Calculated properties

crystal & symmetry & system & theory & theoretical band gap [eV] \\
\hline
ZrPI & P3m1 & sheet, 1 layer & r²SCAN+rVV10 & 2.00 \\
scandium indium carbide ScIn3C3 & P-6m2 & (11-20) face, film 3.8 angstroms in thickness & PBEsol & 0.00 \\
indium gallium aluminum phosphide InGaAlP3 & Cm & (010) face, film 7.9 angstroms in thickness & HSE06@PBE & 2.08 \\
BiSb3S3Te3 & Cm & sheet, thickness 1 layer & PBE+D3(BJ) & 0.85 \\